Calculated properties

1. triclinic Cu3MgV4O14 in P1: r2SCAN+U thermal-conductivity-weighted median phonon mean free path Λ50 at room temperature (Boltzmann transport, r2SCAN with Hubbard U) 4.3 nm, r2SCAN+U BTE 4ph share of heat-carrying phonon scattering at room temperature 33.2 %
2. cubic Ba2FeUO6 in Fm-3m: r2SCAN+U thermal-conductivity-weighted median phonon mean free path Λ50 at room temperature (Boltzmann transport, r2SCAN with Hubbard U) 7.5 nm, r2SCAN+U BTE 4ph share of heat-carrying phonon scattering at room temperature 12.9 %
3. schafarzikite-type NiSb2O4: r2SCAN+U thermal-conductivity-weighted median phonon mean free path Λ50 at room temperature (Boltzmann transport, r2SCAN with Hubbard U) 21.8 nm, r2SCAN+U BTE 4ph share of heat-carrying phonon scattering at room temperature 21.1 %, relative increase in r²SCAN+U κph at room temperature with isotope scattering switched off 1.11 %
4. monoclinic Mg5VO6 in C2/m: r2SCAN+U thermal-conductivity-weighted median phonon mean free path Λ50 at room temperature (Boltzmann transport, r2SCAN with Hubbard U) 66.0 nm, r2SCAN+U BTE 4ph share of heat-carrying phonon scattering at room temperature 6.3 %
5. O3-NaCrO2 in R-3m: r2SCAN+U thermal-conductivity-weighted median phonon mean free path Λ50 at room temperature (Boltzmann transport, r2SCAN with Hubbard U) 28.0 nm, r2SCAN+U BTE 4ph share of heat-carrying phonon scattering at room temperature 8.4 %
6. monoclinic KCrV2O7 in P2/c: r2SCAN+U thermal-conductivity-weighted median phonon mean free path Λ50 at room temperature (Boltzmann transport, r2SCAN with Hubbard U) 18.7 nm, r2SCAN+U BTE 4ph share of heat-carrying phonon scattering at room temperature 12.3 %
7. Mn5OF11 in P1: r2SCAN+U thermal-conductivity-weighted median phonon mean free path Λ50 at room temperature (Boltzmann transport, r2SCAN with Hubbard U) 11.7 nm, r2SCAN+U BTE 4ph share of heat-carrying phonon scattering at room temperature 14.2 %
8. monoclinic MgNiGe2O6 in C2/c: r2SCAN+U thermal-conductivity-weighted median phonon mean free path Λ50 at room temperature (Boltzmann transport, r2SCAN with Hubbard U) 99.1 nm, r2SCAN+U BTE 4ph share of heat-carrying phonon scattering at room temperature 2.9 %, ratio of polycrystalline (50 nm grains) to single-crystal lattice thermal conductivity at room temperature in r2SCAN+U 43.2 %
9. spinel Cu2GeO4: r2SCAN+U thermal-conductivity-weighted median phonon mean free path Λ50 at room temperature (Boltzmann transport, r2SCAN with Hubbard U) 63.6 nm, r2SCAN+U BTE 4ph share of heat-carrying phonon scattering at room temperature 12.0 %
10. inverse trirutile Cr2TeO6: r2SCAN+U thermal-conductivity-weighted median phonon mean free path Λ50 at room temperature (Boltzmann transport, r2SCAN with Hubbard U) 125.9 nm, r2SCAN+U BTE 4ph share of heat-carrying phonon scattering at room temperature 3.0 %
11. cubic Mg3NiO4 in Pm-3m: r2SCAN+U thermal-conductivity-weighted median phonon mean free path Λ50 at room temperature (Boltzmann transport, r2SCAN with Hubbard U) 197.4 nm, r2SCAN+U BTE 4ph share of heat-carrying phonon scattering at room temperature 6.0 %
12. Al3CrO6 in R3: r2SCAN+U thermal-conductivity-weighted median phonon mean free path Λ50 at room temperature (Boltzmann transport, r2SCAN with Hubbard U) 69.2 nm, r2SCAN+U BTE 4ph share of heat-carrying phonon scattering at room temperature 2.3 %
13. orthorhombic CuNb2O6: r2SCAN+U thermal-conductivity-weighted median phonon mean free path Λ50 at room temperature (Boltzmann transport, r2SCAN with Hubbard U) 19.3 nm, r2SCAN+U BTE 4ph share of heat-carrying phonon scattering at room temperature 7.2 %
14. Ni2SiO4 in Fd-3m: r2SCAN+U thermal-conductivity-weighted median phonon mean free path Λ50 at room temperature (Boltzmann transport, r2SCAN with Hubbard U) 124.0 nm, r2SCAN+U BTE 4ph share of heat-carrying phonon scattering at room temperature 3.0 %, relative increase in r²SCAN+U κph at room temperature with isotope scattering switched off 2.7 %
15. monoclinic Ca2Mn3O8 in C2/m: r2SCAN+U thermal-conductivity-weighted median phonon mean free path Λ50 at room temperature (Boltzmann transport, r2SCAN with Hubbard U) 65.3 nm, r2SCAN+U BTE 4ph share of heat-carrying phonon scattering at room temperature 2.6 %, relative increase in r²SCAN+U κph at room temperature with isotope scattering switched off 0.79 %
16. triclinic Li4V3OF11 in P1: r2SCAN+U thermal-conductivity-weighted median phonon mean free path Λ50 at room temperature (Boltzmann transport, r2SCAN with Hubbard U) 13.3 nm, r2SCAN+U BTE 4ph share of heat-carrying phonon scattering at room temperature 15.6 %
17. orthorhombic Ca2MoO4 in Pbca: r2SCAN+U thermal-conductivity-weighted median phonon mean free path Λ50 at room temperature (Boltzmann transport, r2SCAN with Hubbard U) 29.2 nm, r2SCAN+U BTE 4ph share of heat-carrying phonon scattering at room temperature 4.9 %
18. monoclinic Pr2NiZrO6 in P2_1/c: r2SCAN+U thermal-conductivity-weighted median phonon mean free path Λ50 at room temperature (Boltzmann transport, r2SCAN with Hubbard U) 52.5 nm, r2SCAN+U BTE 4ph share of heat-carrying phonon scattering at room temperature 6.0 %
19. trigonal GdCrTeO6 in P-31c: r2SCAN+U thermal-conductivity-weighted median phonon mean free path Λ50 at room temperature (Boltzmann transport, r2SCAN with Hubbard U) 38.2 nm, r2SCAN+U BTE 4ph share of heat-carrying phonon scattering at room temperature 3.9 %
20. Bi2Fe4O9 in Pbam: r2SCAN+U thermal-conductivity-weighted median phonon mean free path Λ50 at room temperature (Boltzmann transport, r2SCAN with Hubbard U) 58.4 nm, r2SCAN+U BTE 4ph share of heat-carrying phonon scattering at room temperature 15.1 %, ratio of polycrystalline (50 nm grains) to single-crystal lattice thermal conductivity at room temperature in r2SCAN+U 57 %
21. monoclinic BaSr2Y2Cu2PtO10 in Cm: r2SCAN+U thermal-conductivity-weighted median phonon mean free path Λ50 at room temperature (Boltzmann transport, r2SCAN with Hubbard U) 14.9 nm, r2SCAN+U BTE 4ph share of heat-carrying phonon scattering at room temperature 12.2 %
22. alpha-NiMoO4: r2SCAN+U thermal-conductivity-weighted median phonon mean free path Λ50 at room temperature (Boltzmann transport, r2SCAN with Hubbard U) 43.6 nm, r2SCAN+U BTE 4ph share of heat-carrying phonon scattering at room temperature 8.0 %
23. beta-Cu2V2O7 in C2/c: r2SCAN+U thermal-conductivity-weighted median phonon mean free path Λ50 at room temperature (Boltzmann transport, r2SCAN with Hubbard U) 3.4 nm, r2SCAN+U BTE 4ph share of heat-carrying phonon scattering at room temperature 35.0 %
24. monoclinic Ca4MnFe3O10 in P2_1/c: r2SCAN+U thermal-conductivity-weighted median phonon mean free path Λ50 at room temperature (Boltzmann transport, r2SCAN with Hubbard U) 30.8 nm, r2SCAN+U BTE 4ph share of heat-carrying phonon scattering at room temperature 6.2 %